DFT results

Formula; Space group; System; Method; Remark; Result
clean Cu(100); -; O atom (bonded to C, and to Cu of the surface) of intact adsorbed HCOOH, adsorbed at a surface density of 0.99 × 10¹⁴ per cm²; RPBE ΔSCF on r2SCAN+rVV10 geometries; not checked against measurements; O 1s binding energy shift relative to O bonded to C in gas-phase HCOOH (work function of the adsorbate-free surface added) -2.15 eV
amorphous In-Ga-Zn-O (In:Ga:Zn = 5:1:3); -; "O atom (neighbours Zn at 1.98 Å (which has 5 O), In at 2.13 Å (6 O), In at 2.20 Å (4 O), In at 2.23 Å (6 O); 3.9 Å from the defect) at an O vacancy holding one H (charge -1; as H on metal; the missing O was bonded to 4 In; nearest metals In at 1.8 Å, In at 1.9 Å, In at 2.1 Å, In at 2.8 Å and Ga at 3.7 Å)"; LAK ΔSCF on r2SCAN geometries; "not checked against measurements; a learned potential made the glass; it may ionize in a larger cell; metals trap two of the electrons, and in HSE06 such forms are almost never as stable as charge +1; without the cell's charged background, about 0.2 eV higher per unit of positive charge"; XPS chemical shift ΔEb of the O 1s level relative to its mean in the defect-free film -0.40 eV
low quartz (SiO2); -; aluminum–sodium complex (Al_{Si}–Na_{i}), charge 0, atom: O with 1 Si at 1.59 Å, 1 Al at 1.76 Å and 1 Na at 2.16 Å, 1.8 Å from the defect; PBEsol ΔSCF on r2SCAN geometries; such values missed their lab check; O 1s core-electron binding energy shift (ΔCEBE) relative to the pristine lattice -0.90 eV
amorphous Al2O3 on amorphous InGaZnO4; -; "O atom (bonded to 1 Zn at 1.94 Å, 1 Ga at 1.99 Å and 1 In at 2.10 Å; 2.8 Å from the defect's centre; 6.6 Å into the amorphous InGaZnO4 from the other interface) at an O vacancy with added 2 H (charge +4; 6.3 Å into the amorphous InGaZnO4 from the interface) in a stack"; PBEsol ΔSCF on HSE06 geometries; "atoms' shifts narrowly missed their lab check; one small model of the interface; includes a wider rearrangement of the stack; an unsure alignment; the passivant doesn't stay bonded at the defect"; "XPS binding-energy shift of O 1s from the same atom's defect-free value 0.99 eV; O 1s chemical shift due to initial-state effects, relative to the same atom in the defect-free system 1.05 eV; ΔEB^final(O 1s), screening term only, vs. the same atom without the defect -0.06 eV"
hydroxylated β-Ga2O3(010), with 5.8 terminal OH and 5.8 bridging OH per nm²; -; "O atom (in HO2; bonded to O, and to Ga of the surface; accepting an H bond from O) of the adsorbed product of the step OH* + H2O2 → OOH* + H2O, coverage 0.73 per nm²"; PBEsol ΔSCF on r2SCAN+rVV10 geometries; "not checked against measurements; the product may have lower forms; less sure, as electrons probably drifted into a level that the hole pulls down"; O 1s binding energy shift relative to the O atom bonded to H and O in gas-phase H2O2 -3.58 eV
interface model of monoclinic HfO2(001) on a-SiO2; -; "O atom (bonded to 1 O at 1.44 Å, 1 Hf at 2.06 Å and 1 Y at 2.44 Å; bonded to the added Y; 0.6 Å into the monoclinic HfO2 from the interface) at Y on Hf's site (charge +1; 1.0 Å into the monoclinic HfO2 from the interface) in a stack"; HSE06 ΔSCF; "atoms' shifts narrowly missed their lab check; one small model of the interface"; O 1s binding energy shift with respect to the average peak position within the monoclinic HfO2 without the defect 2.64 eV
amorphous In-Ga oxide (In:Ga = 1:2); -; O atom (neighbours Ga at 1.83 Å (which has 4 O), Ga at 1.93 Å (4 O), Ga at 1.94 Å (5 O)), defect-free, quenched sample 6; LAK ΔSCF on r2SCAN geometries; "not checked against measurements; a learned potential made the glass"; XPS chemical shift ΔEb of the O 1s level relative to its mean in the defect-free film 0.66 eV
o-Hf0.5Zr0.5O2(100) on a-SiO2; -; "O atom (bonded to 2 Si at 1.61 to 1.62 Å with an angle of 132°; 2.2 Å from the defect's centre; 5.7 Å into the amorphous SiO2 from the other interface) at an O vacancy (charge 0; 5.8 Å into the amorphous SiO2 from the interface) in a stack"; PBEsol ΔSCF on HSE06 geometries; "atoms' shifts narrowly missed their lab check; one small model of the interface; the alloy is an ordered stand-in"; "XPS binding-energy shift of O 1s from the same atom's defect-free value -0.11 eV; O 1s chemical shift due to initial-state effects, relative to the same atom in the defect-free system 0.07 eV; ΔEB^final(O 1s), screening term only, vs. the same atom without the defect -0.18 eV"
ordered Hf0.5Zr0.5O2; Pc, No. 7; aluminum–titanium complex (Al_{Hf}–Ti_{Hf}), polar orthorhombic phase, Hf and Zr in alternate (001) planes, charge -1, atom: O with 1 Al at 2.01 Å, 2 Zr at 2.14 to 2.30 Å and 1 Ti at 2.26 Å, 2.0 Å from the defect; r2SCAN ΔSCF; such values missed their lab check; "ΔEB(O 1s) relative to the same site in the perfect lattice -0.58 eV; O 1s binding energy minus its site-averaged value in the defect-free lattice -0.37 eV; O 1s BE shift due to initial-state effects, relative to the same lattice site in the pristine bulk -0.43 eV; final-state contribution to the O 1s core-level shift relative to the same site in the perfect crystal -0.15 eV"
bare hexagonal La2O3(0001) surface; -; "O atom (in C5H7O2; bonded to C, and to 2 La of the surface) of reacted acetylacetone (enol) (split into C5H7O2 (on La) and H (on O)), adsorbed at a surface density of 0.83 × 10¹⁴ per cm²"; PBEsol ΔSCF on r2SCAN+rVV10 geometries; "its lab check passed, but had no case like this; the substrate's O line converged slowly; other products may be lower; a little less sure, as it converged slowly"; XPS chemical shift of O 1s from the substrate component 2.76 eV
amorphous In-Zn mixed oxide with a molar In-to-Zn ratio of 5:1; -; O atom (of those within 4 Å) whose 1s level changes most at an O vacancy (charge 0); HSE06 ΔSCF on r2SCAN geometries; "not checked against measurements; a learned potential made the glass; most sites may ionize in a larger cell; some sites aren't minima in HSE06; some sites include a lasting rearrangement of the glass"; "average O 1s binding energy of the 8 sites bonded to 3 In and 1 Zn minus the average for O in the defect-free film 0.28 eV; O 1s core-level shift (CLS) averaged over the 4 sites with 4 In as bonded neighbours and referenced to the mean O binding energy in the defect-free film 0.19 eV"
a-Al2O3-coated a-SiO2; -; "O atom (bonded to 2 Si at 1.60 to 1.61 Å with an angle of 150°; 2.4 Å from the defect's centre; 6.4 Å into the amorphous SiO2 from the other interface) at an O vacancy (charge 0; 5.9 Å into the amorphous SiO2 from the interface) in a stack"; HSE06 ΔSCF; "atoms' shifts narrowly missed their lab check; one small model of the interface"; XPS binding-energy shift of O 1s from the same atom's defect-free value -0.28 eV